Calculated properties

Task: estimate the PET-MAD-S 1.6 (machine-learned potential) result for In₆Ga₂As₇N [Pm, monoclinic] (remark: doubtful: the cell and its end members may not have kept one structure).
Answer: ΔH_mix relative to In₃GaN₄ (Pm) and In₃GaAs₄ (Pm) 108.3 meV per atom